Calculated properties

When Al_La–V_O in A-La2O3 (q = 0 e, O site (CN = 4), C1 symmetry, approximately Cs) is calculated with HSE06 at r2SCAN's lattice, the ⟨d(Al–O)⟩ over 3 O neighbors of the defect Al is 1.852 Å. When Al_Y–Hf_Y in cubic Y2O3 (Ia-3, cubic) (q = 0, point group C1) is calculated with PBEsol at r2SCAN's lattice, the ⟨d(Al–O)⟩ over 3 O neighbors of the defect Al is 1.842 Å. We ran HSE06 at r2SCAN's lattice on an Al_i center in sapphire (Al2O3) (q = +1, point group C3) and found that its ⟨d(Al–O)⟩ over 3 O neighbors of the defect Al is 1.938 Å. We ran RPBE at r2SCAN's lattice on Al_Ga–O_i in InGaZnO4 (P2/m, monoclinic) (row-ordered Ga/Zn, charge state -2, C1 symmetry) (remark: the structure may be metastable in r2SCAN) and found that its ⟨d(Al–O)⟩ over 3 O neighbors of the defect Al is 1.794 Å and its O–Ga bond length at the defect is 1.879 Å.